DFT results

We ran r2SCAN on SiC (No. 216) (shear plane (001), shear direction [100], remaining stresses zero) (remark: this method missed its lab check) and found that its theoretical strength as a fraction of the shear modulus (τth/μ) is 0.257.